Q: What does r2SCAN meta-GGA give for cubic TiO2 (Fm-3m, no. 225)?
A: The net spin moment is 0.0 μB per atom.

Q: What does r²SCAN+rVV10 give for AgCuZnGaSe4 (I-4, no. 82)?
A: The spectral width of the transparent region above the lowest plasmon frequency is 0.00 eV, the width of the energy window where the principal components of Re ε differ in sign is 0.01 eV, the chroma is 11, the CIELAB lightness is 49, the a* is -5 and the b* (yellowness/blueness) is -9.